DFT results

A surface Ru atom (bonded to 6 Al and 4 Ru, and to 2 C of the adsorbate; 0.2 Å above the adsorbate-free surface's top heavy atom) beside intact adsorbed NiCp2 on bare (110) face of RuAl (coverage 1.00 per nm²) was studied in RPBE ΔSCF on r2SCAN+rVV10 geometries (remark: its lab check passed, but had no case like this; partly dissociated, with a bond stretched by over 18%), where its ΔE_B(Ru 3d5/2) relative to the substrate line equals 0.31 eV.

A Ru atom (in a molecule with no bond to the surface; bonded to 10 C) of intact adsorbed RuCp2 on amorphous InGaZnO4 with a surface OH density of 6.9 nm⁻² (coverage 0.86 per nm²) was studied in PBEsol ΔSCF on r2SCAN+rVV10 geometries (remark: not checked against measurements; one small patch, and a learned potential made the glass; the surface is metastable, as it has a lower form; less sure for a transition metal in a compound), where its core-level Ru 3d5/2 binding-energy shift (relative to Ru bonded to 10 C in gaseous RuCp2) equals -0.48 eV.